Computed values

1. SnReSe4 in C2/m: r²SCAN density of states within about 0.2 eV of the Fermi level 0.415 states/eV per atom, spin polarisation near the Fermi level 36.32 %, largest spin moment on one atom 1.867 μB
2. Nb4TiC5 in R-3m: PBEsol density of states within about 0.2 eV of the Fermi level 0.301 states/eV per atom
3. SrCaPd2Al4Si2 in C2: PBEsol density of states within about 0.2 eV of the Fermi level 0.294 states/eV per atom
4. D023 MnPd3 in I4/mmm, -4.5% biaxial strain in the (001) plane: rMS-RPBEl density of states within about 0.2 eV of the Fermi level 0.697 states/eV per atom, spin polarisation near the Fermi level -13.37 %, largest spin moment on one atom 4.104 μB [experimental value: unstrained MnPd3 (long-period Cu3Au-type superlattice, I4/mmm): ordered moment = 4.1 μB (powder, for Mn, neutron diffraction)]
5. C in I4/mmm: LDA density of states within about 0.2 eV of the Fermi level 0.368 states/eV per atom, mean Fermi velocity 8.256 10⁵ m/s
6. NbAg2 in P6/mmm: BLYP density of states within about 0.2 eV of the Fermi level 0.383 states/eV per atom, mean Fermi velocity 4.384 10⁵ m/s, shear modulus (Hill average) 46.30 GPa, Young's modulus (Hill average) 122.6 GPa, elastic constant C11 190.7 GPa, elastic constant C12 87.40 GPa
7. Re2GaC in P63/mmc: LDA density of states within about 0.2 eV of the Fermi level 0.823 states/eV per atom
8. gamma-CuTi-type TiAg: HSE06 density of states within about 0.2 eV of the Fermi level 0.284 states/eV per atom